First-principles data

compound; symmetry; case; theory; remark; result
sapphire (Al2O3); -; Cu(Al) center, μ_tot(q = -1) = 1 μB, μ_tot(q = -2) = 0 μB; HISS; such values missed their lab check; "PL FWHM (0 K, electron capture, initial charge -1) 0.64 eV; full width at half maximum of the emission band at 0 K for hole capture at charge -2 0.62 eV"
V_O near the SiO2/Al0.25Ga0.75N interface on the polar faces of Al0.25Ga0.75N; -; 5.8 Å into amorphous SiO2 from interface 2 (N face, (000-1), of Al0.25Ga0.75N), site bonded to 2 Si, E_F at the Al0.25Ga0.75N VBM, relative to O2 molecules; r²SCAN; "one site in one model; a nearby site is lower; a lower state of another sort isn't counted; not checked against measurements"; formation energy, charge state +1 4.72 eV
SiMe4 adsorbed on hydroxylated bixbyite In2O3(111), with 3.4 bridging OH per nm²; -; coverage 0.56 per nm², intact; rev-vdW-DF2//r2SCAN+rVV10; not checked against measurements; E_slab+ads − E_slab − E_ads,free -0.46 eV
YAG (Al5Y3O12); Ia-3d; Co(Y) center, using elemental reference phases for the atomic chemical potentials; rev-vdW-DF2 with HSE06 band edges; not checked against measurements; "defect formation energy E^f for a mid-gap Fermi level 8.49 eV; most stable charge state with the Fermi level at midgap -1 e"